First-principles data

Pd4Mg3Al in P4/mmm, P4/mmm order with 33% unlike pairs
functional: HSE06
remark: doubtful: it includes the strain energy of another functional's geometry
energy difference ΔE with respect to the Im-3m ordered configuration: -8.783 meV/atom